| compound | system | theory | clamped-ion piezoelectric constant e33 [C/m²] | internal-strain part of the piezoelectric stress constant e33 [C/m²] | clamped-ion elastic constant C33 [GPa] |
|---|---|---|---|---|---|
| wurtzite AlN co-doped with Be (4.17% of cation sites) and Ti (4.17% of cation sites) | zero stress, one Al₄₄Be₂Ti₂N₄₈ special quasirandom structure (SQS), single-domain | r²SCAN+rVV10 | -0.49 | 2.04 | 464 |